Simulation summary

| Formula | Space group | Theory | Result |
|---|---|---|---|
| tetragonal Ca2Rh5Ga2Si | P4/mbm, #127 | r²SCAN | absorption of a small sphere in water (400 to 700 nm) 18 μm²/μm³; absorption of a small sphere in water (700 to 1350 nm) 6.4 μm²/μm³ |
| monoclinic Sr5CaTe6 | C2/m, #12 | r2SCAN+rVV10 | field gradient Vzz (Ca) -0.045 ×10²¹ V/m²; field gradient's asymmetry (Ca) 0.48; quadrupole coupling size (Ca) 0.044 MHz; highest NQR line (Ca) 0.009 MHz |
| ScRh2Ge2 | I4/mmm | r²SCAN | field gradient Vzz (Ge) 1.86 ×10²¹ V/m²; field gradient's asymmetry (Ge) 0.00; quadrupole coupling size (Ge) 8.81 MHz; highest NQR line (Ge) 1.47 MHz |
| monoclinic CaAg2CrF8 | P2/m, #10 | r2SCAN+U | volume 14 Å³/atom |
| FeO | C2/m | r2SCAN+U | mean Bader charge (Fe) 1.42 e; mean Bader charge (O) -1.42 e |
| Fr5I4Cl | Immm | r2SCAN+rVV10 | mean Bader charge (Fr) 0.83 e; mean Bader charge (I) -0.82 e; mean Bader charge (Cl) -0.87 e |
| monoclinic TlCoF5 | C2/c, #15 | r2SCAN+U shifted to the HSE06 gap | refractive index at long wavelengths 1.66; electronic permittivity 2.77; refractive index at 589 nm 1.73; birefringence at long wavelengths 0.130; birefringence at 589 nm 0.195; onset of direct absorption at 1 per μm 2.69 eV |
| monoclinic FrTiCl3 | C2/m, #12 | r2SCAN+U+rVV10 | mean electron effective mass 15.00 m_e |